Calculated properties

[r²SCAN+rVV10] C20H36N6NiS2 [P-1, #2]: mean Bader charge (N) = -1.26 e, mean Bader charge (H) = 0.07 e, mean Bader charge (Ni) = 0.91 e, mean Bader charge (C) = 0.19 e, mean Bader charge (S) = 0.13 e
[r²SCAN] ordered ScSb0.75As0.25 [Cmmm, #65]: mean Bader charge (Sc) = 1.61 e, mean Bader charge (Sb) = -1.56 e, mean Bader charge (As) = -1.74 e